{"formula": "MnCdV2O7", "sg": "C2", "xc": "DFT (PBEsol)", "remark": "not the ground state; doubtful: it includes the strain energy of another functional's geometry", "E_mix (ref. Mn2V2O7 and Cd2V2O7, both C2/m) [meV atom⁻¹]": 7.342}